amorphous GaZnO_x (Ga/Zn = 1/1), O atom (bonded to 2 Ga and 1 Zn; 2.87 Å from the defect) at interstitial H (charge +1; as a hydroxyl; nearest metals Ga at 2.4 Å, Zn at 2.4 Å, Ga at 3.0 Å, Zn at 3.1 Å and Zn at 3.5 Å) by r²SCAN (remark: not checked against measurements; a learned potential made the glass; without the cell's charged background, about 0.2 eV higher per unit of positive charge; with the core hole its sign may differ) → initial-state oxygen 1s core-electron binding energy minus its mean value in the film without defects -0.01 eV, defect-induced initial-state shift in the O 1s binding energy of the same atom 0.02 eV
hydroxylated (101) face of α-cristobalite SiO2 with 4.9 OH nm⁻² present as single silanols, band of the Si-O stretch of OH bonded to Si (mixed with the bend of OH bonded to Si; motion of the slab's own bonds; 6 modes per cell) at the reacting site before the step O-H* + Mo(NMe2)4 → O-Mo(NMe2)3* + HNMe2, in-plane cell area of 1.6 nm² by r²SCAN+rVV10 (remark: such values missed their lab check in r2SCAN+rVV10) → intensity-weighted centroid of the harmonic frequencies 916 cm^-1, harmonic wavenumber ν̃ of the deuterated analogue (D instead of H) 879 cm^-1
Hf0.75Zr0.25O2:Sc (6.25 cat%) in the monoclinic P21/c phase with compensating V_O on 1.56% of sites, cell and ions relaxed to zero stress, single Hf23Zr7Sc2O63 SQS cell by HSE06 on r²SCAN+rVV10 geometries (remark: not checked against measurements) → computed energy gap (counting any defect levels) 5.13 eV
SiO2/Si0.75Ge0.25(001) interface with the Si0.75Ge0.25 strained to Si, Si dangling bond (backed by two Si and one Ge, a model of the Pb1 centre) with B in place of the Si near the interface, 1.0 angstroms inside the Si0.75Ge0.25 from interface 1 by HSE06 (remark: one site in one model) → net spin magnetic moment in charge state -1 1 μB, shortest interatomic distance from the B atom to a bonded neighbour, Si, charge state -1 1.975 angstrom, partial charge of the boron atom from intrinsic atomic orbitals, charge state -1 -0.81 e, max. Hirshfeld spin per atom (B, q = -1) 0.44 μB
cubic carbon [Fd-3m], Si_C–S_C, charge -1, spin 1/2, about Cs symmetry, nucleus: C with 3 C at 1.50 Å and 1 S at 1.97 Å, with the most spin by DD-PBE0 on HSE06 geometries → ¹³C Fermi contact term a 194 MHz, b(¹³C) (where A∥ = a + 2b) 38.7 MHz, N↑ − N↓ in the atom's Voronoi cell 0.330 electrons
cyclo[CH(SiI)CHCHCHCH]* + * → cyclo[CH(Si)CHCHCHCH]* + I* on Mo/Si-terminated MoSi2(110) of the tetragonal polymorph by r²SCAN+rVV10//rev-vdW-DF2 (remark: the same calculation in rev-vdW-DF2 missed its lab check; no saddle, as the path falls straight to the products) → maximum energy along the proposed reaction path, relative to the adsorbed reactant 0.33 eV
reaction Ni(Me-amd)* → Ni* + Me-amd* on Ni/Si-terminated NiSi(010) (axes b < a < c), Me-amd: N,N'-dimethylacetamidinate by harmonic transition-state theory on optB88-vdW//rev-vdW-DF2 (remark: the same calculation in rev-vdW-DF2 missed its lab check on barriers; the barrier may be too low, as DFT didn't follow the whole path) → base-10 logarithm of the forward reaction rate constant in s⁻¹ at 200 °C 8.3, base-10 logarithm of the forward reaction rate constant in s⁻¹ at 300 °C 9.2, base-10 logarithm of the forward reaction rate constant in s⁻¹ at 400 °C 9.8, common logarithm of the rate constant of the back reaction in s⁻¹ per site, at 300 °C and unit coverages 6.8
the gas-phase oxidative addition Rh(hfac)(CO)2 + SiH2Cl2 → RhH(SiHCl2)(hfac)(CO)2, hfac: hexafluoroacetylacetonate by ωB97X-D3(BJ) → reaction entropy change ΔS at 298 K and a pressure of 1 bar -169.1 J/(mol K), zero-point energy correction to the reaction enthalpy 1.9 kJ mol⁻¹
ordered Hf0.5Zr0.5O2 [Pc], H_i–Y_Zr, polar orthorhombic phase, Hf and Zr in alternate (001) planes, charge +1, spin 1/2, about C1 symmetry, nucleus: Zr with 7 O at 2.07 to 2.20 Å and 1 H at 2.43 Å, 3.2 Å from the atom with the most spin by DD-PBE0 on HSE06 geometries (remark: a lower, rearranged state exists; the isotropic part is numerically unsure by about 3 MHz; the isotropic part lacks core polarization) → a_iso(⁹¹Zr) 2.68 MHz
gallium nitride, Ca_Ga–As_N, charge 0, spin 1/2, about C3v symmetry, nucleus: Ca with 4 N at 2.19 to 2.50 Å and 1 As at 2.63 Å, part of the defect, 2.63 Å from the atom with the most spin by r²SCAN on HSE06 geometries → CQ(⁴³Ca) -6.41 MHz, N↑ − N↓ in the atom's Voronoi cell 0.087 electrons
cubic ordered ZnSe0.25S0.75 [P-43m], I_Se, ordered phase of the alloy, optimal growth conditions for incorporation, chemical potentials of -1.06 eV (I) and -1.7 eV (Se) relative to their elemental references by r²SCAN with HSE06 band edges (remark: not checked against measurements) → charge-state +1 formation energy (EF at the VB maximum) -1.06 eV, charge-state -1 formation energy (EF at the VB maximum) 5.18 eV, defect formation energy at mid-gap 0.45 eV
O vacancy in amorphous In–Ga–Zn–O with a cation ratio In:Ga:Zn of 1:1:2, structure 4, 162 atoms per cell by r²SCAN (remark: a learned potential made the glass; not checked against measurements; the RPA puts such levels lower in energy) → E_CBM − ε(+2/0), each charge state in its own ground-state site -0.18 eV
the reaction HCOOH* → CHOH* + O* on Mo(321) precovered with 7.2 Cl per nm², 1.11 nm² cell by r²SCAN+rVV10//rev-vdW-DF2 (remark: the same calculation in rev-vdW-DF2 missed its lab check on clean surfaces' barriers; the layer rearranges into a higher form than its reference, and a lower one may exist; any barrier to entering the layer is left out) → saddle-point energy with respect to the gaseous reactant -0.99 eV
the aqueous cleavage of the Si-O bond of Si(OH)3-OGe(OH)3 (a cluster model of SiGe's oxide) by HF2⁻ with NH4⁺, 3 further explicit waters, etchant at 1 mol/L, its parts already together, associative path by ωB97M-V/SMD//B3LYP-D4 (remark: this method missed its lab check; the change with temperature is unreliable) → Gibbs free energy barrier at 80 °C (largest rise from the reactants or any preceding minimum) 55.1 kJ mol⁻¹, log10 of the Eyring rate constant per bond (s⁻¹) at 80 °C and 1 M preassociated etchant 4.7
orthorhombic titanium disilicide [Cmcm] by r²SCAN → mean net atomic charge of Ti from Bader (QTAIM) analysis 1.25 e, mean net atomic charge of Si from Bader (QTAIM) analysis -0.62 e
indium interstitial in amorphous Ta50N32O18, relaxation started from the biggest holes in the network, averaged over sites by r²SCAN (remark: not checked against measurements; a learned potential made the glass) → E_sol vs. bulk In 1.78 eV
aluminum nitride, N_i–Si_Al, charge +1, spin 1/2, about Cs symmetry, nucleus: Al with 5 N at 1.90 to 2.17 Å, 2.17 Å from the atom with the most spin by r²SCAN on HSE06 geometries (remark: the isotropic part lacks core polarization) → isotropic component of the aluminum-27 hyperfine interaction -6.67 MHz, b(²⁷Al) = (A∥ − A_iso)/2 0.41 MHz
m-HfO2(001) on a-SiO2, Si atom (bonded to 3 O at 1.55 Å; 2.1 Å from the defect's centre; 6.0 Å into the amorphous SiO2 from the interface) at an O vacancy (charge +2; 6.2 Å into the amorphous SiO2 from the interface) in a stack by HSE06 ΔSCF (remark: atoms' shifts narrowly missed their lab check; one small model of the interface; includes a wider rearrangement of the stack; atoms move off their sites; the frozen core made Si's shifts 12% too large in test molecules; not converged with the cell's size) → Si 2p BE shift vs. the same atom without the defect 2.59 eV
O_i near the a-HfO2/a-InGaZnO4 interface, 0.0 Å deep into amorphous HfO2 (interface 1), Q = +2 bonded to 2 O, Q = -2 bonded to 1 Ga + 1 Hf + 1 Zn by r²SCAN (remark: one site in one model; includes a wider rearrangement of the stack; the defect moves or rebonds away from this site; not converged with the cell's size; its depth differs with its charge; the same calculation in HSE06 missed its lab check) → Et − Ev (0/-2), a-InGaZnO4 1.33 eV
polar orthorhombic (Pca21) ZrO2 with Sc on 6.25% of the cation sites and Cl on 3.12% of the anion sites, stress-free, one quasi-random Zr30Sc2O62Cl2 cell, uniform polarization reversal through the tetragonal structure by HSE06 on r²SCAN+rVV10 geometries (remark: not checked against measurements) → energy barrier for polarization reversal 61.6 meV per formula unit
an O vacancy in amorphous In-Y oxide (In:Y = 5:1), mean over sites, Fermi level at the conduction band minimum, against ½O2 by HISS (remark: a learned potential made the glass; not checked against measurements; some of its traps are shallow in r2SCAN, and may ionise in a larger cell; at some sites another trap is over 1 eV lower) → E^f (q = 0) 4.08 eV
gallium arsenide, V_Ga–Sn_Ga, charge 0, spin 1, about Cs symmetry, nucleus: As with 3 Ga at 2.44 to 2.46 Å, 3.71 Å from the atom with the most spin, mean of 2 alike by DD-PBE0 on HSE06 geometries (remark: probably depends on the cell's size; the isotropic part lacks core polarization) → A_iso(⁷⁵As) 157 MHz, ⁷⁵As anisotropic hyperfine constant b (A∥ = a + 2b) 43.8 MHz
cubic copper [Fm-3m], palladium atoms randomly occupying copper lattice sites, concentration of 25.0 per 100 host sites by LDA on PBEsol geometries → Fermi-level DOS per atom 0.33 states/(eV atom)
4H-SiC:Ti (P63mc, 1.56% of C sites, [Ti] = 7.6×10²⁰ cm⁻³), uncharged dopants in a regular array, each on a quasi-cubic site next to 4 silicon atoms, r2SCAN lattice as before doping, mirror-only site symmetry, SOC ignored by TASK on r²SCAN geometries (remark: not checked against measurements) → computed mean energy of the second-lowest Ti d level in the gap (above the valence band edge) 1.93 eV, computed bottom of the second-lowest Ti d level in the gap (above the valence band edge) 1.82 eV, computed top of the second-lowest Ti d level in the gap (above the valence band edge) 2.01 eV, filling of the second-lowest Ti d level in the gap 100 %, share on Ti of the second-lowest Ti d level in the gap 49 %